BaO8Si2Sr2Zn (space group P-3m1); MACE-MPA-0 (machine-learned potential); shear modulus (Hill average): 46.30 GPa; Young's modulus (Hill average): 120.7 GPa; elastic constant C11: 160.4 GPa; elastic constant C12: 80.24 GPa; elastic constant C13: 53.33 GPa; elastic constant C33: 233.2 GPa
Bi2MgO6 (space group P-31m); rev-vdW-DF2; shear modulus (Hill average): 47.50 GPa; Young's modulus (Hill average): 123.5 GPa; elastic constant C11: 209.0 GPa; elastic constant C12: 108.8 GPa; elastic constant C13: 63.42 GPa; elastic constant C33: 110.3 GPa